Computed values

H₂ adsorption on the pristine TiN(111) slab with Ti termination, coverage 1.08 per nm², reacted: split into 2 × H (on Ti), 1 H-H bond opened / vdW-DF2 (remark: the same calculation in r2SCAN+rVV10 missed its lab check; other products may be lower) / reactive adsorption energy from the gas (negative if exothermic) -2.52 eV
bare Pt(111), ordered monolayer of the alkyne C20H38 (R-C≡CH → RCC* + ½ H2, R = octadecyl), 5 molecules per nm², 1 per cell / rev-vdW-DF2 / count of tail torsion angles in the gauche state 0 per cell / ⟨N_bonds⟩ (molecule–surface) 5 per molecule / mean C_ads–Pt_surf bond length 2.08 Å
a free-standing (001) film of 6 cation layers cut from monoclinic (P21/c) HfO2, 2×1 cell, bare, doped with 1 Ce for Hf per 53 Å² cell, dopants in the outermost cation layer / r2SCAN on r2SCAN+rVV10 geometries (remark: the same calculation in r2SCAN+rVV10 missed its lab check) / E(Ce at site) − E(Ce at mid-film), negative if favorable -1.360 eV per Ce
aluminium nitride (AlN), Zr–Mg defect pair (Zr_Al–Mg_Al), charge -1, spin 1/2, about Cs symmetry, nucleus: Al with 4 N at 1.83 to 1.90 Å, 3.13 Å from the atom with the most spin, mean of 2 alike / DD-PBE0 on HSE06 geometries / ²⁷Al nuclear quadrupole coupling constant (NQCC) 3.60 MHz / ∫(ρ↑ − ρ↓) dV over the atom's Voronoi cell 0.008 electrons
dissociation of [Bi(C₄H₄O₆)(H₂O)₅]⁺ into [Bi(C₄H₃O₆)(H₂O)₃], 2 H₂O and H⁺ in aqueous solution, ligand, in any protonation state: L-tartrate / ωB97M-V/SMD//B3LYP-D4 with no outer waters and a literature proton hydration energy (remark: this method missed its lab check; the method's mean absolute error on like measurements is 4.1 log units) / negative base-10 logarithm of the acid dissociation constant at 25 °C -2.6 / ΔrG⦵(25 °C) -14.8 kJ/mol
diamond (carbon), substitutional Ru atom, charge -1, spin 1/2, about C3v symmetry, nucleus: C with 3 C at 1.49 to 1.51 Å and 1 Ru at 1.83 Å, 1.83 Å from the atom with the most spin, mean of 3 alike / hybrid DFT (HSE06) / isotropic ¹³C hyperfine coupling constant -2.84 MHz / b(¹³C) (where A∥ = a + 2b) 2.09 MHz / ∫(ρ↑ − ρ↓) dV over the atom's Voronoi cell 0.027 electrons / local p-channel spin population (PAW-sphere projection) 0.005 electrons
NiCp(NO) adsorbed on Al/Ni-terminated NiAl(110) precovered with 3.0 (Cp) per nm², supercell area of 1.64 nm² / rev-vdW-DF2 (remark: this method missed its lab check on clean surfaces) / energy of adsorption (negative = exothermic) -1.58 eV
sinoite (disilicon dinitride oxide), substitutional Cr on the Si site, spin magnetic moments of 3 and 4 μB in charge states -1 and -2, respectively / DFT (r2SCAN) (remark: such barriers missed their lab check, and real ones can be far lower) / ΔEb for electron capture, q = -1 (classical, from potential energy curves along the configuration coordinate) 0.00 eV / non-radiative electron-capture barrier by Marcus theory, starting from charge state -1 0.00 eV
single W adatom on the Al(111) surface alloy with 25 at.% Mn in the outermost layer / DFT-PBEsol (remark: the adatom is metastable, as it's lower once it enters or rearranges the surface; the adatom is partly embedded, or the surface buckles under it; the added element's arrangement is assumed) / shortest adatom–Mn bond length at the global-minimum site 2.19 Å / perpendicular height over the clean surface's highest atom, in the most favorable site 0.84 Å / atoms-in-molecules (AIM) charge at the lowest-energy site -1.75 e / adatom local spin magnetic moment, magnitude, by Hirshfeld analysis at the energetically most favorable site 0.45 μB
monoclinic zirconium(IV) oxide (P2₁/c), Nb–Mg defect pair (Nb_Zr–Mg_Zr), charge -2, spin 1/2, about C1 symmetry, nucleus: Mg with 6 O at 2.04 to 2.28 Å, part of the defect, 3.16 Å from the atom with the most spin / PBEsol on HSE06 geometries (remark: the isotropic part lacks core polarization) / A_iso(²⁵Mg) -1.29 MHz / ²⁵Mg axial hyperfine parameter b (A∥ = a + 2b) -0.14 MHz
amorphous In-Ga-Zn oxide (In:Ga:Zn = 1:3:6), Zn atom (bonded to 3 O; to 4 O without the defect; 3.00 Å from the defect) at interstitial H (charge -1; as a hydroxyl; nearest metals Zn at 2.5 Å, Ga at 2.5 Å, Zn at 2.5 Å, Ga at 2.7 Å and Zn at 3.0 Å) / DFT (r2SCAN) (remark: not checked against measurements; a learned potential made the glass; metals trap two of the electrons, and in HSE06 such forms are almost never as stable as charge +1; includes a lasting rearrangement of the glass; without the cell's charged background, about 0.2 eV higher per unit of positive charge; with the core hole its sign may differ) / initial-state zinc 1s core-electron binding energy minus its mean value in the film without defects 0.44 eV / ΔEB(Zn 1s, initial state) with respect to the same site in the defect-free cell 0.79 eV
an O vacancy near the interface of orthorhombic HfO2(100) on amorphous SiO2, 0.4 Å into the orthorhombic HfO2 from interface 2, at a site bonded to 2 Hf, Fermi level at the VBM of orthorhombic HfO2, against O2 molecules / HISS (remark: one site in one model; not checked against measurements) / formation energy for a defect charge of +2 -3.80 eV / formation energy for a defect charge of +1 1.52 eV / formation energy for a defect charge of 0 6.78 eV / formation energy for a defect charge of -1 12.97 eV / formation energy for a defect charge of -2 18.96 eV